DFT results

crystal	symmetry	theory	remark	highest zone-center phonon [cm⁻¹]
rhombohedral CdSb2PbO6	R3, rhombohedral	SevenNet-l3i5 (machine-learned potential)	without LO-TO splitting	584